Calculated properties

IGZO (InGaZnO4) (space group P2/m, #10), (Li_Zn–Al_Zn) defect complex, ordered cations, spin moment of 1 μB in the +1 charge state and 0 μB in the 0 charge state by HSE06 hybrid DFT (remark: from an extrapolated curve; such barriers missed their lab check, and real ones can be far lower) -> Marcus barrier height for electron trapping at the defect with charge +1 0.39 eV, classical barrier for hole capture at charge state 0 (configuration-coordinate diagram) 0.24 eV, Marcus barrier height for hole trapping at the defect with charge 0 0.22 eV
diamond (carbon), Sc_C defect, total spin moment of 0 μB in the +1 charge state and 1 μB in the 0 charge state by HISS (remark: the spin is unsure; may be a broken-symmetry spin state; such barriers missed their lab check, and real ones can be far lower) -> Marcus barrier height for hole trapping at the defect with charge 0 0.79 eV
wurtzite GaN (space group P63mc), Mg on Ga's site next to a vacancy of Ga, net spin 3 μB at charge -1 and 2 μB at charge -2 by HISS (remark: the spin is unsure; the pair isn't bound at some charges; such barriers missed their lab check, and real ones can be far lower) -> Marcus barrier height for electron trapping at the defect with charge -1 0.56 eV, Marcus barrier height for hole trapping at the defect with charge -2 0.70 eV
magnesium oxide (MgO) (space group Fm-3m, #225), Fe_Mg defect, total spin moment of 4 μB in the +2 charge state and 5 μB in the +1 charge state by HSE06 hybrid DFT (remark: from an extrapolated curve; such barriers missed their lab check, and real ones can be far lower) -> Marcus barrier height for hole trapping at the defect with charge +1 0.23 eV
diamond cubic silicon (space group Fd-3m, #227), (Se_Si–Bi_Si) defect complex, total spin moment of 0 μB in the +1 charge state and 1 μB in the 0 charge state by HSE06 hybrid DFT (remark: it has rearranged away from the named sites; such barriers missed their lab check, and real ones can be far lower) -> Marcus barrier height for electron trapping at the defect with charge +1 0.04 eV
zinc-blende SiGe (space group F-43m, #216), (Vac_Si–Sb_Si) defect complex, ordered compound, not a random alloy, M_tot(q = +1) = 0 μB, M_tot(q = 0) = 1 μB by HISS (remark: the same atoms are lower as another defect; a lower electronic state was found; the spin is unsure; such barriers missed their lab check, and real ones can be far lower) -> Marcus barrier height for electron trapping at the defect with charge +1 1.23 eV, Marcus barrier height for hole trapping at the defect with charge 0 0.11 eV
zinc-blende GaP (space group F-43m), Pd on Ga's site, net spin 2 μB at charge -1 and 1 μB at charge -2 by HISS (remark: the spin is unsure; such barriers missed their lab check, and real ones can be far lower) -> Marcus barrier height for electron trapping at the defect with charge -1 0.75 eV
rutile TiO2 (space group P42/mnm), Fe on Ti's site, net spin 4 μB at charge 0 and 5 μB at charge -1 by HSE06 hybrid DFT (remark: depends on the cell's size; from an extrapolated curve; such barriers missed their lab check, and real ones can be far lower) -> Marcus barrier height for electron trapping at the defect with charge 0 0.52 eV